Computed values

crystal  space group  method  remark  result
monoclinic Cr3Ca8N8  C2/m  DFT (r2SCAN)  -  elastic stiffness C46 0.7 GPa
monoclinic OsK3Rb2O6  C2/m  DFT (r2SCAN)  -  largest sphere-integrated spin magnetic moment 0.40 μB
orthorhombic NiFe2  Pnma  DFT (r2SCAN)  -  Bader volume averaged over Fe sites 11.2 Å^3; Bader volume averaged over Ni sites 12.0 Å^3
rhombohedral MnP2S6  R3  r2SCAN+rVV10  -  principal EFG component Vzz at the Mn site -0.66 ×10²¹ V/m²; Mn-site field-gradient asymmetry parameter 0.00; magnitude of the Mn quadrupole coupling constant 5.26 MHz; highest NQR transition frequency for Mn 1.58 MHz
monoclinic RhSr2Ge2  C2/m  DFT (r2SCAN)  -  ρλ along the worst axis 70.9 ×10⁻¹⁶ Ω m²
monoclinic SrPdP2O8  C2/c  DFT (r2SCAN)  -  elastic stiffness C11 99.8 GPa; elastic stiffness C12 68.6 GPa; elastic stiffness C13 37.2 GPa; elastic stiffness C22 204 GPa; elastic stiffness C23 67.7 GPa; elastic stiffness C33 147 GPa
tetragonal GaZn2Rh3  P4/mmm  DFT (r2SCAN)  -  mean imaginary part of the interband dielectric function from 800 to 2500 nm 15
tetragonal Ni8Zr  I4/mmm  DFT (r2SCAN)  -  saturation magnetization 0.38 T; spin polarization at the Fermi level -72 %
GdTaO4  I41/a  DFT (r2SCAN)  elastically unstable  elastic stiffness C16 -67.2 GPa
RuRh3In4  P4/mmm  DFT (r2SCAN)  -  volume 16.4 Å3/atom
tetragonal Zr5H8  I4/m  DFT (r2SCAN)  -  reflectivity at 450 nm 45 %; reflectivity at 550 nm 49 %; reflectivity at 633 nm 51 %; reflectivity at 650 nm 51 %
CsKSnO3  Cmcm  DFT (r2SCAN)  -  Sn 5p PDOS per atom integrated over occupied states 1.0; barycentre of the filled part of the Sn 5p band referenced to the valence band edge Ev -2.89 eV; O 2p PDOS per atom integrated over occupied states 5.1; barycentre of the filled part of the O 2p band referenced to the valence band edge Ev -1.45 eV
tetragonal Ga4Ti2Ho  I4/mmm  DFT (r2SCAN)  -  volume 17.5 Å3/atom
cubic RhMnMoGe  F-43m  r2SCAN + SOC  -  magnetization due to electron spin 0.44 T
monoclinic In2AgPo3I  Cm  r2SCAN+rVV10  -  average net Bader charge per Ag atom 0.11 e; average net Bader charge per In atom 0.69 e; average net Bader charge per Po atom -0.35 e; average net Bader charge per I atom -0.43 e
cubic Cu6TlO8I  Fm-3m  DFT (r2SCAN)  -  Fermi-level DOS including spin-orbit effects 0.25 per eV per atom